First-principles data

| Compound | Symmetry | Theory | Remark | Result |
|---|---|---|---|---|
| HfTi₂Cr₂N₅ | R3̄m | r2SCAN | not the ground state | ρ 7.673 g/cm3; average nearest-neighbor distance 2.109 Å; lattice parameter a 3.046 Å; cell parameter along the c axis 36.21 Å; mean Cr-site bond distance (CN = 6) 2.099 Å |
| Ge₄SSe₂Te | I4̄2m | PBEsol | - | DOS within ~0.2 eV of EF 0.441 states/eV per atom |
| AgAlSiO₄ | I4̄ | PBEsol | - | ε(0) 6 |
| Hf₃AlN₂ | Immm | PBEsol | - | V/N 15 Å³ per atom |
| Mo₂GaC | R3m | GAM | - | formation enthalpy 0.0 eV/atom |
| Fe2NiSi | P4/mmm | LDA | - | DOS within ~0.2 eV of EF 0.792 states/eV per atom; mean Fermi speed 2.163 10⁵ m/s; degree of spin polarisation around EF -58.23 %; maximum site-projected spin moment 1.883 μ_B |
| Sr₃NiO₄ | Pm3̄m | AM05+U | not the ground state | harmonic average of the effective mass of holes over crystal directions 0.893 m_e; VRH shear modulus G 61.58 GPa; VRH Young's modulus 153.0 GPa; stiffness matrix element C11 198.0 GPa; stiffness matrix element C12 49.48 GPa; stiffness matrix element C44 54.31 GPa |
| Hf11Mo | Immm | r2SCAN | - | ρ 13.12 g/cm3; average nearest-neighbor distance 2.886 Å; lattice parameter a 4.840 Å; b lattice parameter 7.384 Å; cell parameter along the c axis 14.58 Å; mean first-shell distance ⟨R⟩ for the Hf site 3.176 Å |
| CoAgRu₆ | P2/m | MACE-MPA-0 (machine-learned potential) | - | bulk modulus B 249 GPa |
| VSb₃N₅ | Cm | MACE-MPA-0 (machine-learned potential) | - | VRH shear modulus G 15.28 GPa; VRH Young's modulus 42.34 GPa; ν_VRH 0.385; aggregate compressional wave velocity VP 3.842 km/s; polycrystalline shear wave velocity 1.660 km/s; elastic Debye temperature θD 220.8 K |
| AlGaS₃ | Pmm2 | HSE03 | - | calculated VBM–CBM gap 2.7 eV |
| HfCo₇ | P6̄m2 | MACE-MPA-0 (machine-learned potential) | - | formation enthalpy 0.0 eV/atom |